Within MACE-MPA-0 (machine-learned potential), ZnSiBi₂ (P4/mmm) is found to have a formation energy per atom of 0.37 eV per atom.

NbSi₄CGe₄ (R3m) was studied in MS2 (remark: doubtful: it includes the strain energy of another functional's geometry), where its formation energy per atom equals 0.42 eV per atom.

Ti3Nb3C4 (P-3m1) was studied in MACE-MPA-0 (machine-learned potential), where its formation energy per atom equals -0.55 eV per atom.

Within PBE, InCu₂Au₂Sb (I4mm) is found to have a formation energy per atom of -0.04 eV per atom.